[LAK + Landauer transport] Sn substituting for Al at the Σ5 (310)[001] symmetric tilt grain boundary in θ-CuAl2, 2.2 solute atoms per nm² (remark: the same calculation in r2SCAN missed its lab check on pure metals' clean boundaries; may include another fault beside the boundary; may not be converged): increase in resistance-area product over the clean boundary = 0.037 fΩ m², resistance-area product = 0.561 fΩ m², mean reflection coefficient for electrons = 33.8 %, G/A (Landauer) = 0.6020 ×10¹⁵ S/m²
[PBEsol + Landauer transport] Ti replacing Co at the Σ = 3 (112)[1-10] symmetrical tilt grain boundary in C1 (fluorite) CoSi2, 2.89 solute atoms per nm² (remark: the same calculation in r2SCAN missed its lab check on pure metals' clean boundaries; may not be converged): increase in resistance-area product over the clean boundary = 0.28 fΩ m², resistance-area product = 1.88 fΩ m², mean reflection coefficient for electrons = 60.6 %, G/A (Landauer) = 0.3219 ×10¹⁵ S/m²
[PBEsol + Landauer transport] Σ7(321)[-111] symmetric tilt GB of CsCl-type NiAl with Ru replacing Al, 1.09 solute atoms per nm² (remark: the same calculation in r2SCAN missed its lab check on pure metals' clean boundaries; may not be converged): increase in resistance-area product over the clean boundary = 0.174 fΩ m², resistance-area product = 0.884 fΩ m², mean reflection coefficient for electrons = 48.1 %, G/A (Landauer) = 0.5442 ×10¹⁵ S/m²
[PBEsol + SOC + Landauer transport] tantalum-containing Σ = 5 (001) twist boundary in face-centred cubic Ir, substituting for Ir, 2.71 solute atoms per nm² (remark: the same calculation in r2SCAN missed its lab check on pure metals' clean boundaries; may not be converged): increase in resistance-area product over the clean boundary = 0.144 fΩ m², resistance-area product = 0.755 fΩ m², mean reflection coefficient for electrons = 59.2 %, G/A (Landauer) = 0.7841 ×10¹⁵ S/m²
[r2SCAN + Landauer transport] Ti solute at the Σ = 27 (115)[1-10] symmetrical tilt boundary in face-centred cubic Cu, substituting for Cu, 3.01 solute atoms per nm² (remark: this method missed its lab check on pure metals' clean boundaries; may depend on the cell's size; may not be converged): increase in resistance-area product over the clean boundary = 0.251 fΩ m², resistance-area product = 0.372 fΩ m², mean reflection coefficient for electrons = 29.6 %, G/A (Landauer) = 0.7949 ×10¹⁵ S/m²
[LAK + Landauer transport] Cl-decorated (21-31) twin boundary of hcp-Ru, substituting for Ru, 3.21 solute atoms per nm² (remark: the same calculation in r2SCAN missed its lab check on pure metals' clean boundaries; may not be converged): increase in resistance-area product over the clean boundary = 0.197 fΩ m², resistance-area product = 0.975 fΩ m², mean reflection coefficient for electrons = 59.6 %, G/A (Landauer) = 0.6117 ×10¹⁵ S/m²
[LAK + Landauer transport] Zn_Ni substitutional defect at the (011) twin boundary of MnP-type NiSi, 1.51 solute atoms per nm² (remark: the same calculation in r2SCAN missed its lab check on pure metals' clean boundaries; may not be converged): increase in resistance-area product over the clean boundary = -0.12 fΩ m², resistance-area product = 1.76 fΩ m², mean reflection coefficient for electrons = 49.7 %, G/A (Landauer) = 0.2815 ×10¹⁵ S/m²
[r2SCAN + Landauer transport] Σ19 (116)[1-10] symmetric tilt bicrystal of bcc W with N at the grain boundary, interstitial, 3.23 solute atoms per nm² (remark: this method missed its lab check on pure metals' clean boundaries; the functionals differ widely on the added resistance; may not be converged): increase in resistance-area product over the clean boundary = -0.12 fΩ m², resistance-area product = 1.18 fΩ m², mean reflection coefficient for electrons = 51.0 %, G/A (Landauer) = 0.4305 ×10¹⁵ S/m²
[r2SCAN + Landauer transport] Ta substituting for Al at the Σ11 (113)[1-10] symmetric tilt grain boundary of L1₂ Al3Sc, 1.81 solute atoms per nm² (remark: this method missed its lab check on pure metals' clean boundaries; may not be converged): increase in resistance-area product over the clean boundary = 0.020 fΩ m², resistance-area product = 1.76 fΩ m², mean reflection coefficient for electrons = 50.2 %, G/A (Landauer) = 0.2852 ×10¹⁵ S/m²
[PBEsol + Landauer transport] Sn on the Si sublattice at the (113) twin in C54 TiSi2, 2.79 solute atoms per nm², with a the shortest axis and c the longest (remark: the same calculation in r2SCAN missed its lab check on pure metals' clean boundaries; may not be converged): increase in resistance-area product over the clean boundary = 0.25 fΩ m², resistance-area product = 1.90 fΩ m², mean reflection coefficient for electrons = 53.3 %, G/A (Landauer) = 0.2801 ×10¹⁵ S/m²
[r2SCAN + Landauer transport] Mg at the Σ = 9 (221)[1-10] symmetric tilt grain boundary in fcc Rh, substituting for Rh, 2.31 solute atoms per nm² (remark: this method missed its lab check on pure metals' clean boundaries; may not be converged): increase in resistance-area product over the clean boundary = 0.112 fΩ m², resistance-area product = 0.516 fΩ m², mean reflection coefficient for electrons = 53.8 %, G/A (Landauer) = 1.043 ×10¹⁵ S/m²